DFT results

Crystal  Case  Theory  Remark  Result
amorphous InGaZnO_x (In/Ga/Zn molar ratio 3/1/2)  Zn atom (bonded to 4 O; 3.33 Å from the defect) at an O vacancy holding one H (charge -1; as H on metal; the missing O was bonded to 3 In and 1 Ga; nearest metals In at 2.0 Å, Ga at 2.1 Å, In at 2.2 Å, In at 2.2 Å and Zn at 3.3 Å)  DFT (r2SCAN)  not checked against measurements; a learned potential made the glass; it may ionize in a larger cell; metals trap two of the electrons, and in HSE06 such forms are almost never as stable as charge +1; without the cell's charged background, about 0.2 eV higher per unit of positive charge; with the core hole its sign may differ  initial-state Zn 1s binding energy relative to the average for zinc in the defect-free film -0.20 eV; ΔEB(Zn 1s, initial state) with respect to the same site in the defect-free cell 0.02 eV
a-InZnO (In:Zn = 1:1)  Zn atom (bonded to 4 O; 3.45 Å from the defect) at interstitial H (charge -1; as a hydroxyl; nearest metals In at 2.2 Å, Zn at 2.3 Å, Zn at 2.3 Å, Zn at 2.5 Å and Zn at 2.8 Å)  DFT (r2SCAN)  not checked against measurements; a learned potential made the glass; it may ionize in a larger cell; metals trap two of the electrons, and in HSE06 such forms are almost never as stable as charge +1; without the cell's charged background, about 0.2 eV higher per unit of positive charge; with the core hole its sign may differ  initial-state Zn 1s binding energy relative to the average for zinc in the defect-free film 0.13 eV; ΔEB(Zn 1s, initial state) with respect to the same site in the defect-free cell 0.04 eV
amorphous In-Ga-Zn oxide (In:Ga:Zn = 5:1:6)  Zn atom (bonded to 4 O; 3.94 Å from the defect) at an O vacancy (charge +2; the missing O was bonded to 1 In and 3 Zn; nearest metals Zn at 2.2 Å, In at 2.3 Å, Zn at 2.3 Å, Zn at 2.9 Å and Zn at 3.7 Å)  DFT (r2SCAN)  not checked against measurements; a learned potential made the glass; includes a lasting rearrangement of the glass; without the cell's charged background, about 0.2 eV higher per unit of positive charge; with the core hole its sign may differ  initial-state Zn 1s binding energy relative to the average for zinc in the defect-free film 0.32 eV; ΔEB(Zn 1s, initial state) with respect to the same site in the defect-free cell 0.24 eV
amorphous In-Ga-Zn oxide (In:Ga:Zn = 3:1:1)  Zn atom (neighbours O at 2.03, 2.06, 2.09, 2.12 and 2.22 Å; nearest metal In at 3.07 Å), defect-free, quenched sample 6  DFT (r2SCAN)  not checked against measurements; a learned potential made the glass  initial-state Zn 1s binding energy relative to the average for zinc in the defect-free film 0.05 eV
amorphous Ga-Zn oxide (Ga:Zn = 1:1)  Zn atom (neighbours O at 1.89, 1.98, 1.99 and 2.20 Å; nearest metal Ga at 2.82 Å; 2.29 Å from the defect) at an O vacancy (charge +2; the missing O was bonded to 2 Ga and 1 Zn; nearest metals Ga at 1.7 Å, Ga at 2.0 Å, Zn at 2.3 Å, Ga at 2.6 Å and Ga at 2.7 Å)  DFT (r2SCAN)  not checked against measurements; a learned potential made the glass; without the cell's charged background, about 0.2 eV higher per unit of positive charge; with the core hole its sign may differ  initial-state Zn 1s binding energy relative to the average for zinc in the defect-free film 1.04 eV; ΔEB(Zn 1s, initial state) with respect to the same site in the defect-free cell 0.63 eV
amorphous InGaZnO_x (In/Ga/Zn molar ratio 1/3/6)  Zn atom (bonded to 4 O; to 5 O without the defect; 3.82 Å from the defect) at interstitial H (charge -1; as H on metal; nearest metals Zn at 1.7 Å, Zn at 1.7 Å, Ga at 2.9 Å, Zn at 3.1 Å and Ga at 3.4 Å)  DFT (r2SCAN)  not checked against measurements; a learned potential made the glass; usually not the lowest form at this charge; without the cell's charged background, about 0.2 eV higher per unit of positive charge; with the core hole its sign may differ  initial-state Zn 1s binding energy relative to the average for zinc in the defect-free film 0.07 eV; ΔEB(Zn 1s, initial state) with respect to the same site in the defect-free cell 0.16 eV
a-InZnO (In:Zn = 1:5)  Zn atom (bonded to 4 O; 3.62 Å from the defect) at interstitial H (charge -1; as H on metal; nearest metals Zn at 1.6 Å, Zn at 1.9 Å, Zn at 2.1 Å, Zn at 3.0 Å and Zn at 3.1 Å)  DFT (r2SCAN)  not checked against measurements; a learned potential made the glass; usually not the lowest form at this charge; without the cell's charged background, about 0.2 eV higher per unit of positive charge; with the core hole its sign may differ  initial-state Zn 1s binding energy relative to the average for zinc in the defect-free film 0.27 eV; ΔEB(Zn 1s, initial state) with respect to the same site in the defect-free cell -0.06 eV
amorphous InGaZnO_x (In/Ga/Zn molar ratio 2/1/3)  Zn atom (bonded to 5 O; 2.41 Å from the defect) at interstitial H (charge +1; as a hydroxyl; nearest metals Zn at 2.2 Å, Zn at 2.4 Å, Zn at 2.4 Å, Zn at 2.5 Å and Zn at 3.2 Å)  DFT (r2SCAN)  not checked against measurements; a learned potential made the glass; includes a lasting rearrangement of the glass; without the cell's charged background, about 0.2 eV higher per unit of positive charge; with the core hole its sign may differ  initial-state Zn 1s binding energy relative to the average for zinc in the defect-free film -0.24 eV; ΔEB(Zn 1s, initial state) with respect to the same site in the defect-free cell 0.21 eV
amorphous InGaZnO_x (In/Ga/Zn molar ratio 1/1/4)  Zn atom (bonded to 4 O; 3.58 Å from the defect) at an O vacancy holding one H (charge -1; as H on metal; the missing O was bonded to 1 In and 3 Zn; nearest metals Zn at 1.7 Å, Zn at 1.9 Å, Zn at 2.0 Å, In at 2.4 Å and Zn at 3.6 Å)  DFT (r2SCAN)  not checked against measurements; a learned potential made the glass; it may ionize in a larger cell; metals trap two of the electrons, and in HSE06 such forms are almost never as stable as charge +1; includes a lasting rearrangement of the glass; without the cell's charged background, about 0.2 eV higher per unit of positive charge; with the core hole its sign may differ  initial-state Zn 1s binding energy relative to the average for zinc in the defect-free film -0.30 eV; ΔEB(Zn 1s, initial state) with respect to the same site in the defect-free cell -0.69 eV
a-GaZnO (Ga:Zn = 1:5)  Zn atom (bonded to 4 O; 2.98 Å from the defect) at an O vacancy holding two H (charge +2; as one H on metal and a hydroxyl; the missing O was bonded to 2 Ga and 1 Zn; nearest metals Ga at 1.7 Å, Zn at 2.0 Å, Ga at 2.9 Å, Zn at 3.0 Å and Ga at 3.3 Å)  DFT (r2SCAN)  not checked against measurements; a learned potential made the glass; without the cell's charged background, about 0.2 eV higher per unit of positive charge; with the core hole its sign may differ  initial-state Zn 1s binding energy relative to the average for zinc in the defect-free film 0.59 eV; ΔEB(Zn 1s, initial state) with respect to the same site in the defect-free cell 0.16 eV
amorphous In-Ga-Zn oxide (In:Ga:Zn = 2:3:1)  Zn atom (bonded to 5 O; 2.32 Å from the defect) at interstitial H (charge +1; as a hydroxyl; nearest metals Zn at 2.3 Å, Zn at 2.4 Å, Ga at 2.4 Å, Ga at 2.5 Å and In at 3.0 Å)  DFT (r2SCAN)  not checked against measurements; a learned potential made the glass; without the cell's charged background, about 0.2 eV higher per unit of positive charge; with the core hole its sign may differ  initial-state Zn 1s binding energy relative to the average for zinc in the defect-free film 0.17 eV; ΔEB(Zn 1s, initial state) with respect to the same site in the defect-free cell 0.16 eV
a-GaZnO (Ga:Zn = 1:2)  Zn atom (bonded to 5 O; 3.29 Å from the defect) at an O vacancy holding one H (charge +1; as H on metal; the missing O was bonded to 1 Ga and 2 Zn; nearest metals Ga at 1.7 Å, Zn at 1.9 Å, Zn at 3.3 Å, Zn at 3.3 Å and Ga at 3.3 Å)  DFT (r2SCAN)  not checked against measurements; a learned potential made the glass; without the cell's charged background, about 0.2 eV higher per unit of positive charge; with the core hole its sign may differ  initial-state Zn 1s binding energy relative to the average for zinc in the defect-free film -0.06 eV; ΔEB(Zn 1s, initial state) with respect to the same site in the defect-free cell -0.04 eV
a-InZnO (In:Zn = 1:2)  Zn atom (bonded to 5 O; to 4 O without the defect; 3.86 Å from the defect) at an O vacancy (charge 0; the missing O was bonded to 2 In and 2 Zn; nearest metals Zn at 1.5 Å, Zn at 1.6 Å, In at 2.3 Å, In at 2.6 Å and Zn at 2.9 Å)  DFT (r2SCAN)  not checked against measurements; a learned potential made the glass; with the core hole its sign may differ  initial-state Zn 1s binding energy relative to the average for zinc in the defect-free film -0.18 eV; ΔEB(Zn 1s, initial state) with respect to the same site in the defect-free cell 0.12 eV
a-InZnO (In:Zn = 2:1)  Zn atom (bonded to 5 O; 3.50 Å from the defect) at an O vacancy with one H 2.8 Å away (charge -1; as H on metal; the missing O was bonded to 3 In; the metals nearest to the vacant site are In at 1.4 Å, Zn at 2.0 Å, Zn at 2.4 Å, In at 2.5 Å and Zn at 3.2 Å)  DFT (r2SCAN)  not checked against measurements; a learned potential made the glass; the structure isn't a minimum in HSE06; it may ionize in a larger cell; metals trap two of the electrons, and in HSE06 such forms are almost never as stable as charge +1; without the cell's charged background, about 0.2 eV higher per unit of positive charge; with the core hole its sign may differ  initial-state Zn 1s binding energy relative to the average for zinc in the defect-free film 0.04 eV; ΔEB(Zn 1s, initial state) with respect to the same site in the defect-free cell -0.06 eV
amorphous InGaZnO4 (cooled at 270 K/ps)  Zn atom (bonded to 4 O; 3.98 Å from the defect) at interstitial H (charge +1; as a hydroxyl; nearest metals Zn at 2.6 Å, In at 2.6 Å, In at 2.7 Å, Zn at 2.9 Å and Ga at 3.2 Å)  DFT (r2SCAN)  not checked against measurements; a learned potential made the glass; includes a lasting rearrangement of the glass; without the cell's charged background, about 0.2 eV higher per unit of positive charge; with the core hole its sign may differ  initial-state Zn 1s binding energy relative to the average for zinc in the defect-free film 0.00 eV; ΔEB(Zn 1s, initial state) with respect to the same site in the defect-free cell -0.03 eV
amorphous InGaZnO_x (In/Ga/Zn molar ratio 2/1/2)  Zn atom (neighbours O at 1.89, 2.04 and 2.08 Å; H at 1.64 Å; nearest metal In at 2.79 Å; 1.64 Å from the defect) at interstitial H (charge -1; as H on metal; nearest metals Zn at 1.6 Å, In at 2.1 Å, In at 2.6 Å, In at 3.0 Å and In at 3.4 Å)  DFT (r2SCAN)  not checked against measurements; a learned potential made the glass; usually not the lowest form at this charge; without the cell's charged background, about 0.2 eV higher per unit of positive charge; with the core hole its sign may differ  initial-state Zn 1s binding energy relative to the average for zinc in the defect-free film 0.28 eV; ΔEB(Zn 1s, initial state) with respect to the same site in the defect-free cell -0.08 eV
amorphous Ga-Zn oxide (Ga:Zn = 2:1)  Zn atom (bonded to 4 O; 2.69 Å from the defect) at an O vacancy holding two H (charge +2; as one H on metal and a hydroxyl; the missing O was bonded to 2 Ga and 2 Zn; nearest metals Ga at 1.9 Å, Zn at 1.9 Å, Ga at 2.4 Å, Zn at 2.5 Å and Zn at 3.3 Å)  DFT (r2SCAN)  not checked against measurements; a learned potential made the glass; without the cell's charged background, about 0.2 eV higher per unit of positive charge; with the core hole its sign may differ  initial-state Zn 1s binding energy relative to the average for zinc in the defect-free film -0.16 eV; ΔEB(Zn 1s, initial state) with respect to the same site in the defect-free cell 0.18 eV
a-GaZnO (Ga:Zn = 5:1)  Zn atom (bonded to 4 O; 3.19 Å from the defect) at interstitial H (charge -1; as H on metal; nearest metals Ga at 1.5 Å, Zn at 2.1 Å, Ga at 2.5 Å, Ga at 2.8 Å and Ga at 2.9 Å)  DFT (r2SCAN)  not checked against measurements; a learned potential made the glass; usually not the lowest form at this charge; without the cell's charged background, about 0.2 eV higher per unit of positive charge; with the core hole its sign may differ  initial-state Zn 1s binding energy relative to the average for zinc in the defect-free film -0.27 eV; ΔEB(Zn 1s, initial state) with respect to the same site in the defect-free cell 0.19 eV
amorphous In-Ga-Zn oxide (In:Ga:Zn = 1:4:1)  Zn atom (bonded to 4 O; 2.73 Å from the defect) at an O vacancy holding one H (charge +1; as H on metal; the missing O was bonded to 2 Ga; nearest metals Ga at 1.8 Å, Ga at 2.4 Å, Zn at 2.7 Å, Ga at 2.9 Å and Zn at 3.0 Å)  DFT (r2SCAN)  not checked against measurements; a learned potential made the glass; without the cell's charged background, about 0.2 eV higher per unit of positive charge; with the core hole its sign may differ  initial-state Zn 1s binding energy relative to the average for zinc in the defect-free film 0.47 eV; ΔEB(Zn 1s, initial state) with respect to the same site in the defect-free cell 0.20 eV
a-InZnO (In:Zn = 1:3)  Zn atom (neighbours O at 1.92, 2.02 and 2.03 Å; H at 1.64 Å; nearest metal Zn at 2.74 Å; 1.64 Å from the defect) at interstitial H (charge -1; as H on metal; nearest metals Zn at 1.6 Å, Zn at 1.7 Å, Zn at 2.7 Å, In at 2.9 Å and Zn at 3.2 Å)  DFT (r2SCAN)  not checked against measurements; a learned potential made the glass; usually not the lowest form at this charge; includes a lasting rearrangement of the glass; without the cell's charged background, about 0.2 eV higher per unit of positive charge; with the core hole its sign may differ  initial-state Zn 1s binding energy relative to the average for zinc in the defect-free film 0.50 eV; ΔEB(Zn 1s, initial state) with respect to the same site in the defect-free cell 0.11 eV
amorphous In-Ga-Zn oxide (In:Ga:Zn = 3:2:1)  Zn atom (bonded to 4 O; 3.59 Å from the defect) at interstitial H (charge -1; as H on metal; nearest metals Ga at 1.6 Å, In at 2.3 Å, Zn at 2.7 Å, In at 2.8 Å and In at 3.3 Å)  DFT (r2SCAN)  not checked against measurements; a learned potential made the glass; usually not the lowest form at this charge; without the cell's charged background, about 0.2 eV higher per unit of positive charge; with the core hole its sign may differ  initial-state Zn 1s binding energy relative to the average for zinc in the defect-free film 0.14 eV; ΔEB(Zn 1s, initial state) with respect to the same site in the defect-free cell -0.06 eV